DFT results

compound, space group, theory, result
RbKHgO, Imm2, r2SCAN+rVV10 shifted to the HSE06 gap, long-wavelength refractive index 2.21; electronic contribution to the dielectric constant 4.89; n(589 nm) 2.00; static electronic birefringence 0.298; birefringence at 589 nm 1.194; direct optical absorption onset E_onset at 1 μm⁻¹ 1.76 eV
Li2CaRhF8, Cmmm, r2SCAN shifted to the HSE06 gap, long-wavelength refractive index 1.59; electronic contribution to the dielectric constant 2.53; n(589 nm) 1.62; static electronic birefringence 0.120; birefringence at 589 nm 0.143; direct optical absorption onset E_onset at 1 μm⁻¹ 3.12 eV
C5H5CuN4, Pca21, r2SCAN+rVV10 shifted to the HSE06 gap, long-wavelength refractive index 1.91; electronic contribution to the dielectric constant 3.65; n(589 nm) 2.02; static electronic birefringence 0.262; birefringence at 589 nm 0.323; Abbe no. 9.2
C28H20N4O10, P-1, r2SCAN+rVV10 shifted to the HSE06 gap, long-wavelength refractive index 2.03; electronic contribution to the dielectric constant 4.13; n(589 nm) 2.25; static electronic birefringence 0.819; birefringence at 589 nm 1.362; direct optical absorption onset E_onset at 1 μm⁻¹ 1.60 eV
RuSi2, Cmce, r2SCAN shifted to the HSE06 gap, long-wavelength refractive index 4.10; electronic contribution to the dielectric constant 16.8; n(589 nm) 5.24; static electronic birefringence 0.134; birefringence at 589 nm 0.326; direct optical absorption onset E_onset at 1 μm⁻¹ 1.72 eV
Sr6UO8, Fm-3m, r2SCAN+U shifted to the HSE06 gap, long-wavelength refractive index 1.86; electronic contribution to the dielectric constant 3.45; n(589 nm) 1.93; direct optical absorption onset E_onset at 1 μm⁻¹ 2.31 eV; calculated excess of the optical onset over the energy gap 0.39 eV; direct optical absorption onset E_onset at 10 μm⁻¹ 5.54 eV
Na4(O2)F5, C2/m, r2SCAN shifted to the HSE06 gap, long-wavelength refractive index 1.71; electronic contribution to the dielectric constant 2.92; n(589 nm) 1.93; static electronic birefringence 0.336; birefringence at 589 nm 0.404; direct optical absorption onset E_onset at 1 μm⁻¹ 2.30 eV
MgNbO3F, C2/m, r2SCAN shifted to the HSE06 gap, long-wavelength refractive index 1.81; electronic contribution to the dielectric constant 3.29; n(589 nm) 1.84; static electronic birefringence 0.142; birefringence at 589 nm 0.153; Abbe no. 39
Dy(SeO3)Cl, Pnma, r2SCAN shifted to the HSE06 gap, long-wavelength refractive index 1.79; electronic contribution to the dielectric constant 3.20; n(589 nm) 1.82; static electronic birefringence 0.094; birefringence at 589 nm 0.101; Abbe no. 42
C10H8Br2Fe, P21, r2SCAN+rVV10 shifted to the HSE06 gap, long-wavelength refractive index 1.82; electronic contribution to the dielectric constant 3.32; n(589 nm) 1.85; static electronic birefringence 0.125; birefringence at 589 nm 0.141; Abbe no. 37
Mn4GeS8, F222, r2SCAN shifted to the HSE06 gap, long-wavelength refractive index 3.01; electronic contribution to the dielectric constant 9.07; n(589 nm) 3.16; static electronic birefringence 0.372; birefringence at 589 nm 0.781; direct optical absorption onset E_onset at 1 μm⁻¹ 1.12 eV
Ba4MnRuO8, Cmmm, r2SCAN+U shifted to the HSE06 gap, long-wavelength refractive index 2.26; electronic contribution to the dielectric constant 5.13; n(589 nm) 2.43; static electronic birefringence 0.009; birefringence at 589 nm 0.035; direct optical absorption onset E_onset at 1 μm⁻¹ 2.00 eV
Ba3Fe2O6, I4/mmm, r2SCAN+U shifted to the HSE06 gap, long-wavelength refractive index 2.08; electronic contribution to the dielectric constant 4.31; n(589 nm) 2.15; static electronic birefringence 0.044; birefringence at 589 nm 0.064; Abbe no. 18
Cd2CoO4, P21/c, r2SCAN+U shifted to the HSE06 gap, long-wavelength refractive index 2.62; electronic contribution to the dielectric constant 6.87; n(589 nm) 3.03; static electronic birefringence 0.107; birefringence at 589 nm 0.150; direct optical absorption onset E_onset at 1 μm⁻¹ 2.28 eV
Na2LaBiTe4, P2/m, r2SCAN+rVV10 shifted to the HSE06 gap, long-wavelength refractive index 3.03; electronic contribution to the dielectric constant 9.20; n(589 nm) 3.75; static electronic birefringence 0.250; birefringence at 589 nm 0.568; direct optical absorption onset E_onset at 1 μm⁻¹ 2.18 eV
LaZn2PN4, I-42m, r2SCAN shifted to the HSE06 gap, long-wavelength refractive index 2.38; electronic contribution to the dielectric constant 5.65; n(589 nm) 2.46; static electronic birefringence 0.092; birefringence at 589 nm 0.098; Abbe no. 24
MgGa2TeSe6, C2/c, r2SCAN+rVV10 shifted to the HSE06 gap, long-wavelength refractive index 3.21; electronic contribution to the dielectric constant 10.3; n(589 nm) 3.87; static electronic birefringence 0.147; birefringence at 589 nm 0.449; direct optical absorption onset E_onset at 1 μm⁻¹ 1.59 eV
BaNb2O6, P4/m, r2SCAN shifted to the HSE06 gap, long-wavelength refractive index 2.22; electronic contribution to the dielectric constant 4.94; n(589 nm) 2.31; static electronic birefringence 0.084; birefringence at 589 nm 0.107; Abbe no. 19
KNaAgF6, C2, r2SCAN shifted to the HSE06 gap, long-wavelength refractive index 1.63; electronic contribution to the dielectric constant 2.66; n(589 nm) 1.72; static electronic birefringence 0.067; birefringence at 589 nm 0.122; direct optical absorption onset E_onset at 1 μm⁻¹ 2.25 eV
BaLaCuS3, Cmcm, r2SCAN+rVV10 shifted to the HSE06 gap, long-wavelength refractive index 2.41; electronic contribution to the dielectric constant 5.79; n(589 nm) 2.55; static electronic birefringence 0.091; birefringence at 589 nm 0.102; direct optical absorption onset E_onset at 1 μm⁻¹ 2.72 eV
Y2HfO5, Pnma, r2SCAN shifted to the HSE06 gap, long-wavelength refractive index 1.93; electronic contribution to the dielectric constant 3.71; n(589 nm) 1.96; static electronic birefringence 0.004; birefringence at 589 nm 0.006; Abbe no. 45
Li5CrBr8, Cmmm, r2SCAN+U shifted to the HSE06 gap, long-wavelength refractive index 1.90; electronic contribution to the dielectric constant 3.59; n(589 nm) 1.96; static electronic birefringence 0.012; birefringence at 589 nm 0.015; Abbe no. 16
Na2LiSb, P6_3/mmc, r2SCAN+rVV10 shifted to the HSE06 gap, long-wavelength refractive index 2.68; electronic contribution to the dielectric constant 7.17; n(589 nm) 3.32; static electronic birefringence 0.035; birefringence at 589 nm 0.364; direct optical absorption onset E_onset at 1 μm⁻¹ 1.46 eV
ScGaTeO6, P-31c, r2SCAN shifted to the HSE06 gap, long-wavelength refractive index 1.93; electronic contribution to the dielectric constant 3.71; n(589 nm) 1.96; static electronic birefringence 0.041; birefringence at 589 nm 0.041; Abbe no. 44